Calculations on the gas-phase reaction GaMe2Et → GaMe2 + Et with r2SCAN-D4//PBE0-D3(BJ) (remark: not checked against measurements) yield a bond dissociation enthalpy, ΔH_298 of 268.6 kJ/mol.